Computed values

crystal & functional & result \\
\hline
Pna2$_{1}$ ZnCl$_{2}$(010) deposited on Immm CsS(101), fit 2 & r2SCAN+rVV10 with HSE06 band edges & hole barrier from ZnCl$_{2}$ into CsS -3.09 eV; electron barrier from CsS into ZnCl$_{2}$ -0.229 eV \\
Cmcm BaPd(010) grown on Fm$\bar{3}$m NaF(100) & r2SCAN+rVV10 & smallest cross-interface atomic separation 2.85 Å; interface dipole barrier 1.15 eV \\